DFT results

1. amorphous-phase InGaZnO4, O atom (bonded to 2 Ga and 1 Zn; 3.84 Å from the defect) at an O vacancy (charge 0; the missing O was bonded to 1 Ga and 2 Zn; nearest metals Zn at 1.6 Å, Ga at 1.7 Å, Zn at 1.8 Å, Zn at 2.7 Å and Zn at 3.3 Å): r2SCAN meta-GGA (remark: such values missed their lab check; a learned potential made the glass) quadrupole coupling C_Q of ¹⁷O 5.11 MHz, field-gradient asymmetry η 0.13
2. Si(100)-(2×1), with one H on each dimer atom, Cl atom (bonded to Nb; Cl-Nb 2.26 Å) of intact adsorbed NbCl5, coverage 0.85 per nm²: HSE06 ΔSCF on r²SCAN+rVV10 geometries (remark: its lab check passed, but had no case like this; less sure, as electrons probably drifted into a level that the hole pulls down) core-level Cl 2p3/2 binding energy (from the vacuum level of the adsorbate-free surface, calibrated to one measured line) 204.46 eV
3. zinc-blende indium(III) phosphide in F-43m, indium self-interstitial (In_i), charge +3, atom: In with 4 P at 2.58 Å and 6 In at 3.17 Å, part of the defect: r2SCAN meta-GGA Bader charge of In (ground state) 0.81 e, change in the Bader charge of In (from the perfect crystal) -0.01 e
4. 4H-SiC(0001), with one H on each top Si atom, after adsorbing 4.1 HF per nm², removal of one surface atom as CF4(g), simulation cell with a 0.98 nm² cross-section parallel to the surface: RPBE//r²SCAN+rVV10 (remark: not checked against measurements; a rebuilt layer, which a real surface needn't reach; an upper bound; on the hexagonally stacked one of this polytype's two terraces) removal energy (at the easiest site found, with any ligands taken from the surface) 9.60 eV